Simulation summary

At the DFT-r2SCAN level, N on C's site next to a vacancy of C in C in Fd-3m (charge -2, nearly C3v symmetry) shows an interatomic distance d_N–C from the defect N, averaged over 3 adjacent C atoms of 1.471 Å and a net μ$_{spin}$ of 1 μB.